Task: estimate the r²SCAN result for silicon at an interstitial site in Al7GaN8 (Cm) (chemically ordered alloy).
Answer: minimum Si–N interatomic distance in charge state +4 1.72 Å, minimum Si–N interatomic distance in charge state +2 1.78 Å, minimum Si–N interatomic distance in charge state 0 1.78 Å, minimum Si–N interatomic distance in charge state -1 1.70 Å and minimum Si–N interatomic distance in charge state -2 1.78 Å